Within r2SCAN+rVV10, Ti2CO2 (P-3m1) is found to have a ρ_calc of 4.30 g/cc, an E_hull (compound itself excluded from the hull) of 154 meV per atom and a cohesive energy (E_coh) of 6.94 eV atom⁻¹. VNiSi (Pnma) (ISPIN = 1) was studied in r²SCAN, where its ρ_calc equals 6.38 g/cc, its cohesive energy (E_coh) equals 5.27 eV atom⁻¹ and its density of states at the Fermi level equals 0.815 per eV per atom. Sr2FeWO6 (P21/c) was studied in r2SCAN+U, where its ρ_calc equals 6.69 g/cc. Within r²SCAN, Li₆Cd₃As₄ (R3m) is found to have a ρ_calc of 4.64 g/cc and a cohesive energy (E_coh) of 2.51 eV atom⁻¹. Within GGA-PBE, Sr2SiS4 (I-42d) is found to have a ρ_calc of 2.64 g/cc, an E_hull (compound itself excluded from the hull) of 39 meV per atom and a cohesive energy (E_coh) of 4.41 eV atom⁻¹. As measured, Sr2SiS4 (monoclinic, P21/m) has a density of 3.23 g/cm³ (X-ray density). Within r2SCAN+rVV10, Hg₂B₂O₅ (C2/c) is found to have a ρ_calc of 7.05 g/cc and a cohesive energy (E_coh) of 4.73 eV atom⁻¹. Within r2SCAN+D4, S₈O (P1̄) is found to have a ρ_calc of 2.08 g/cc and an E_hull (compound itself excluded from the hull) of 66 meV per atom. As measured, S8O (Pca21) has a density of 2.13 g/cm³. Within r2SCAN+rVV10, Cr₃O₈ (C2/m) is found to have a ρ_calc of 3.46 g/cc and a cohesive energy (E_coh) of 4.90 eV atom⁻¹.